Computed values

HfO2:(Al,Mo) in the polar Pca2₁ phase, on 12.5% and 6.25% of cation sites respectively, stress-free, Hf26Al4Mo2O64 SQS supercell, one configuration
functional: r²SCAN
remark: not checked against measurements
mean optical permittivity: 4.73

calcium and tungsten co-doped ZrO2, monoclinic P21/c polymorph, 3.12% and 3.12% of cation sites respectively, stress-free, Zr30CaWO64 SQS supercell, one configuration
functional: r²SCAN
remark: not checked against measurements
mean optical permittivity: 4.88

tetragonal Hf0.5Zr0.5O2:Al,V (P42/nmc, 9.38% Al and 9.38% V relative to all cations), stress-free, Hf13Zr13Al3V3O64 SQS supercell, one configuration
functional: HSE06
remark: not checked against measurements; the tetragonal cell is distorted, and is tetragonal only on average
mean optical permittivity: 4.55

monoclinic (P21/c) Hf0.25Zr0.75O2 with Mg on 3.12% of the cation sites and compensating vacancies on 1.56% of the O sites, stress-free, one quasi-random Zr24Hf7MgO63 cell
functional: r²SCAN
remark: not checked against measurements
mean optical permittivity: 4.71